Simulation summary

AlAs2Ga2Sb (Imm2, No. 44) | PET-OMat-S (machine-learned potential) | G_H 33.51 GPa | Young's modulus E in the Hill approximation 83.50 GPa | Poisson's ratio (Voigt–Reuss–Hill average) 0.246 | Vickers hardness H_V from an empirical formula 5.060 GPa | longitudinal wave speed c_L in a polycrystal 4.602 km s⁻¹ | polycrystalline transverse sound velocity 2.671 km s⁻¹